Simulation summary

- α-cristobalite SiO2(101) with 4.9 single silanols per nm², band of the antisymmetric Si-O stretch of O bonded to two Si (one mode per cell) at the reacting site before the step O-SiMe3* + SiH(NMe2)3 → O-SiH(NMe2)2* + SiMe3(NMe2) (earlier: SiMe3(NMe2) binds at O-H and loses NMe2 as HNMe2), 1.6 nm² cell: rev-vdW-DF2 (remark: such values missed their lab check in r2SCAN+rVV10) harmonic wavenumber 1041 cm-1
- Si(110) surface with all other sites capped by H, band of the antisymmetric Ge-Cl stretch of Cl bonded to Ge (2 modes per cell) at the reacting site after the step GeCl4(g) → GeCl3* + Cl* (at two bonded surface atoms (bare Si and bare Si)), simulation cell of 1.3 nm²: rev-vdW-DF2 (remark: the product may have lower forms) harmonic wavenumber (intensity-weighted mean) 376 cm-1
- wurtzite GaN (space group P63mc), Fe on Ga's site next to Mg on Ga's site, charge -1, Cs symmetry, local vibrational mode: the 3rd highest of 3, in a phonon gap: DFT (r2SCAN) (remark: its lab check passed, but had no case like this) harmonic wavenumber 364 cm-1, harmonic wavenumber (²⁶Mg in place of ²⁴Mg at the defect's Mg) 359 cm-1
- amorphous InGaZnO₄ with 6.9 OH/nm², band of the bend of OH bonded to Ga and In (mixed with the antisymmetric deformation of SiH3 bonded to O; umbrella of SiH3 bonded to O; the higher in wavenumber of 2 such; one mode per cell) at the reacting site after the step O-H* + SiH3(NiPr2) → O-SiH3* + HNiPr2, simulation cell of 1.2 nm²: r²SCAN+rVV10 (remark: such values missed their lab check in r2SCAN+rVV10; one small patch, and a learned potential made the glass; the product may have lower forms) harmonic wavenumber 1007 cm-1, harmonic wavenumber with D in place of H 747 cm-1
- AlAs, vacancy-H pair (V_As–Hᵢ), charge 0, C2v symmetry, local vibrational mode: the 3rd highest of 7, a bend or wag of H across its bonds to Al and Al: DFT (r2SCAN) (remark: the cell may be too small; may depend on the cell's size and k-points) harmonic wavenumber 683 cm-1, harmonic wavenumber (D in place of the defect's H) 493 cm-1
- Ru(0001), with a quarter layer of O in hcp hollows (2×2), gain peak (mostly the umbrella of CH3 bonded to Pt; the higher in wavenumber of 2 such) in the infrared difference spectrum (after less before, reacting groups only, field normal to the surface, 20 cm-1 line width) of the step Pt(MeCp)Me3 → C9H15Pt* + H* (Pt(MeCp)Me3 dissociates at a C-H bond of the ring's methyl), 1.0 nm² cell: r²SCAN+rVV10 (remark: such values missed their lab check in r2SCAN+rVV10; the product may have lower forms) harmonic wavenumber 1277 cm-1
- hydroxyl-terminated monoclinic HfO₂(1̄11) with 2.3 terminal and 2.3 bridged OH per nm², band of the twist of CH2 bonded to Al and C (mixed with the rock of CH3 bonded to C; one mode per cell) at the reacting site after the step O-H* + AlEt3 → O-AlEt2* + C2H6, simulation cell of 1.3 nm²: r²SCAN+rVV10 (remark: such values missed their lab check in r2SCAN+rVV10; the product may have lower forms) harmonic wavenumber 1252 cm-1, harmonic wavenumber with D in place of H 971 cm-1
- β-Si₃N₄(101̄0) with 4.5 NH₂/nm² and 4.5 NH/nm², band of the antisymmetric C-H stretch of CH3 bonded to N (the highest in wavenumber of 3 such; 5 modes per cell) at the reacting site after the step N-H* + Hf(NMe2)4 → N-Hf(NMe2)3* + HNMe2, simulation cell of 1.3 nm²: DFT (PBEsol) (remark: such values missed their lab check in r2SCAN+rVV10; the product may have lower forms) harmonic wavenumber (intensity-weighted mean) 2981 cm-1